Task: estimate the r2SCAN+D3(BJ) result for a sheet of Mo2Se3Te (Pm) (2 layers).
Answer: mean density of states in a window of roughly ±0.2 eV centred on EF 0.148 states/eV per atom

Q: What does r2SCAN give for a (110)-oriented CrB-type YGe surface (film 3.9 angstroms in thickness)?
A: The mean density of states in a window of roughly ±0.2 eV centred on EF is 1.072 states/eV per atom.

Q: What does LDA give for Al2Co3Si (P4/mmm, No. 123)?
A: The mean density of states in a window of roughly ±0.2 eV centred on EF is 0.553 states/eV per atom, the spin polarisation near the Fermi level is 15.48 % and the maximum local spin moment is 0.423 μ_B.

Q: What does HSE06 give for a (001)-oriented Ga6VTi5 surface (Immm, No. 71) (film 17.5 angstroms in thickness)?
A: The mean density of states in a window of roughly ±0.2 eV centred on EF is 0.431 states/eV per atom.

Q: What does HSE06 give for a (10-10)-oriented NbTa6 surface (R-3, No. 148) (film 10.6 angstroms in thickness)?
A: The mean density of states in a window of roughly ±0.2 eV centred on EF is 0.923 states/eV per atom.

Q: What does r2SCAN give for a (11-20)-oriented Y3C2 surface (P-3m1, No. 164) (film 5.4 angstroms in thickness)?
A: The mean density of states in a window of roughly ±0.2 eV centred on EF is 0.672 states/eV per atom.

Q: What does PBEsol give for a (10-10)-oriented Ga2ZnAg4Ca surface (R-3m, No. 166) (film 5.1 angstroms in thickness) (remark: doubtful)?
A: The mean density of states in a window of roughly ±0.2 eV centred on EF is 0.393 states/eV per atom.

Task: estimate the HSE06 result for a (110)-oriented Ni3CoSc4 surface (P4/mmm, No. 123) (film 4.4 angstroms in thickness).
Answer: mean density of states in a window of roughly ±0.2 eV centred on EF 0.522 states/eV per atom, spin polarisation near the Fermi level -5.55 % and maximum local spin moment 1.607 μ_B

Task: estimate the r2SCAN result for a (001) slab of InLiF3 (thickness: approx. 13 Å, indexing: ordered cell, substitution: Ga for outermost In).
Answer: mean density of states in a window of roughly ±0.2 eV centred on EF 0.343 states/eV per atom

Task: estimate the r2SCAN result for a (110)-oriented Zn2AgLa surface (Fm-3m, No. 225) (film 9.7 angstroms in thickness).
Answer: mean density of states in a window of roughly ±0.2 eV centred on EF 0.771 states/eV per atom

Q: What does PBEsol give for PdCrAs (P-62m, No. 189)?
A: The mean density of states in a window of roughly ±0.2 eV centred on EF is 0.495 states/eV per atom, the spin polarisation near the Fermi level is 18.47 % and the maximum local spin moment is 2.652 μ_B.

Q: What does HSE12s give for the (110) surface of CaLaCuGa (F-43m) (12.8 Å film)?
A: The mean density of states in a window of roughly ±0.2 eV centred on EF is 0.596 states/eV per atom.

Task: estimate the r2SCAN result for the (010) surface of Nb2Ni2GeSi (Pmc21) (7.1 Å film).
Answer: mean density of states in a window of roughly ±0.2 eV centred on EF 0.906 states/eV per atom

Q: What does r2SCAN give for a (110)-oriented PdMn2Hf3 surface (P4/mmm, No. 123) (film 6.7 angstroms in thickness)?
A: The mean density of states in a window of roughly ±0.2 eV centred on EF is 0.854 states/eV per atom, the spin polarisation near the Fermi level is -47.65 % and the maximum local spin moment is 3.234 μ_B.

Q: What does PBEsol give for a (11-20)-oriented NbZr2HfN4 surface (R3m, No. 160) (film 7.9 angstroms in thickness)?
A: The mean density of states in a window of roughly ±0.2 eV centred on EF is 0.484 states/eV per atom.

Task: estimate the EV93 result for a (100)-oriented Zr3GeO surface (Cmcm, No. 63) (film 7.0 angstroms in thickness).
Answer: mean density of states in a window of roughly ±0.2 eV centred on EF 0.694 states/eV per atom

Task: estimate the optB86b-vdW result for Al4NiIr2Ru (P4mm, No. 99).
Answer: mean density of states in a window of roughly ±0.2 eV centred on EF 0.221 states/eV per atom

Task: estimate the r2SCAN result for a (10-10)-oriented In6Pd2Rh surface (P-3m1, No. 164) (film 7.8 angstroms in thickness) (remark: doubtful).
Answer: mean density of states in a window of roughly ±0.2 eV centred on EF 0.460 states/eV per atom

Task: estimate the PBEsol result for a (10-10) film of ZrAuIn (about 12 Å thick (on the ordered crystal's own axes), with Ag for the outermost Au).
Answer: mean density of states in a window of roughly ±0.2 eV centred on EF 0.832 states/eV per atom

Task: estimate the PBEsol result for a (110)-oriented SnIn8 surface (I4/mmm, No. 139) (film 6.8 angstroms in thickness) (remark: doubtful).
Answer: mean density of states in a window of roughly ±0.2 eV centred on EF 0.396 states/eV per atom

Q: What does r2SCAN give for Al2InNiIr2Ti3 (Amm2, No. 38)?
A: The mean density of states in a window of roughly ±0.2 eV centred on EF is 0.240 states/eV per atom.

Q: What does r2SCAN+D3(BJ) give for the (0001) surface of In2Te3 (R-3c) (13.3 Å film)?
A: The mean density of states in a window of roughly ±0.2 eV centred on EF is 0.367 states/eV per atom.

Q: What does LDA give for a (100)-oriented Ir2SrSi2 surface (I4/mmm, No. 139) (film 16.4 angstroms in thickness)?
A: The mean density of states in a window of roughly ±0.2 eV centred on EF is 0.461 states/eV per atom.

Q: What does r2SCAN give for a (110) film of Rb2MnCu2Te4 (about 8 Å thick (on the ordered crystal's own axes)) (remark: doubtful)?
A: The mean density of states in a window of roughly ±0.2 eV centred on EF is 0.324 states/eV per atom and the spin polarisation near the Fermi level is 52.70 %.

Task: estimate the r2SCAN result for a (001) slab of In2PdSc (thickness: approx. 11 Å, indexing: ordered cell, substitution: Sn for outermost In).
Answer: mean density of states in a window of roughly ±0.2 eV centred on EF 0.760 states/eV per atom

Task: estimate the PBEsol result for a (101)-oriented In3Zn2 surface (P4/mbm, No. 127) (film 12.6 angstroms in thickness) (remark: doubtful).
Answer: mean density of states in a window of roughly ±0.2 eV centred on EF 0.435 states/eV per atom

Task: estimate the r2SCAN result for Ni4PdCo2 (R3m, No. 160).
Answer: mean density of states in a window of roughly ±0.2 eV centred on EF 1.072 states/eV per atom, spin polarisation near the Fermi level -72.86 % and maximum local spin moment 1.936 μ_B

Q: What does HSE06 give for a (11-20)-oriented Al4AgYGe2 surface (R-3m, No. 166) (film 8.4 angstroms in thickness)?
A: The mean density of states in a window of roughly ±0.2 eV centred on EF is 0.269 states/eV per atom.

Task: estimate the SOGGA result for a (100) slab of Ru2YGeSi (approximately 8 Å thick).
Answer: mean density of states in a window of roughly ±0.2 eV centred on EF 0.811 states/eV per atom

Task: estimate the r2SCAN result for a (100)-oriented Al4Ni3Pt surface (I4/mmm, No. 139) (film 4.1 angstroms in thickness).
Answer: mean density of states in a window of roughly ±0.2 eV centred on EF 0.614 states/eV per atom

Task: estimate the BLYP result for a (11-20)-oriented Ti2ZrHfN4 surface (R-3m, No. 166) (film 7.8 angstroms in thickness).
Answer: mean density of states in a window of roughly ±0.2 eV centred on EF 0.539 states/eV per atom

Q: What does r2SCAN give for a (110)-oriented Ga3Ru2Ca surface (Cmcm, No. 63) (film 18.1 angstroms in thickness)?
A: The mean density of states in a window of roughly ±0.2 eV centred on EF is 0.565 states/eV per atom.